Calculated properties

Task: estimate the r2SCAN+rVV10, against HSE06's band edges result for the point defect Hᵢ in Cu₂ZnSnTe₂Se₂ [C2].
Answer: defect formation energy of interstitial hydrogen in the +1 charge state for EF at the top of the valence band 1.33 eV

Task: estimate the r2SCAN+rVV10, against HSE06's band edges result for the point defect Hᵢ in ordered Mg₀.₂₅Hg₀.₇₅Se [P4̄3m].
Answer: defect formation energy of interstitial hydrogen in the +1 charge state for EF at the top of the valence band 0.43 eV

Task: estimate the r2SCAN, against HSE06's band edges result for interstitial H in ZnIn2SnSb4 [I-42m].
Answer: defect formation energy of interstitial hydrogen in the +1 charge state for EF at the top of the valence band 1.30 eV

Task: estimate the r2SCAN, against HSE06's band edges result for the point defect Hᵢ in skutterudite CoAs₃.
Answer: defect formation energy of interstitial hydrogen in the +1 charge state for EF at the top of the valence band 1.74 eV